tetragonal Co6IrTi in No. 123, neutral cobalt vacancy (next to 8 Co and 4 Ir), 32-atom simulation cell, with respect to the elemental phases; PBEsol; formation energy E_f 1.87 eV
Hf4AuGeN2 in P-6m2, neutral Au vacancy, 32-atom cell, from the pure elements; OFR2 (remark: doubtful: it includes the strain energy of another functional's geometry); formation energy E_f 2.52 eV